DFT results

## PtCo2PdNi4 (space group #47)
OFR2 results
magnetic moment per atom: 0.90 Bohr magnetons per atom

## Sr2PdCoSi2 (space group #115)
PBEsol results
softest optical mode frequency at q = 0 (negative if unstable): 94.09 cm⁻¹

## W16AgAu (space group C2/m)
r2SCAN results
average nearest-neighbor distance at the 14-coordinate W site: 2.935 angstrom

## PbMn2Cl6 (space group #162), uniaxial [0001] strain of -1%
PBEsol results
average electron effective mass: 1.25 m_0

## Al7NP3As3 (space group #160), lattice parameters set to Ga7NP3As3 values
PBEsol results
remark: doubtful: the gap is so narrow that the bands may be inverted
hole eff. mass (directional harmonic avg.): 0.310 m_0

## BaNi4InO7 (space group F-43m)
MACE-MPA-0 (machine-learned potential) results
remark: without LO-TO splitting
ω_max(Γ): 460 cm⁻¹

## OsCo5Ga6 (space group Immm)
LDA results
remark: doubtful: it includes the strain energy of another functional's geometry
formation energy: -0.27 eV/atom

## Li3PSe4 (space group #31), (010) plane strained biaxially by -0.8%
HSE06 results
atomic volume: 23.0 A^3/atom

## La2CdZnSb2O2 (space group #115)
PBEsol results
hole eff. mass (directional harmonic avg.): 0.266 m_0
isotropic shear modulus μ (Hill approximation): 23.85 GPa
VRH Young's modulus: 63.76 GPa
elastic stiffness c11: 143.4 GPa
elastic stiffness c12: 37.04 GPa

## BaAgZn6 (space group #123)
r2SCAN results
ρ: 6.452 g/cm³
average distance from each atom to its closest neighbor: 2.717 angstrom
lattice parameter along the a axis: 4.507 angstrom
cell parameter along the c axis: 8.078 angstrom
average nearest-neighbor distance at the 5-coordinate Zn site: 2.635 angstrom

## Pt7Pd (space group #225)
GW (G0W0 from PBEsol) results
theoretical band gap Eg: 0.00 eV

## α-PbO (space group #129), uniaxial [110] strain of -2%
PBE0-1/3 results
theoretical band gap Eg: 2.88 eV
measured: unstrained PbO (α-PbO litharge, tetragonal, P4/nmm): band gap 1.92 eV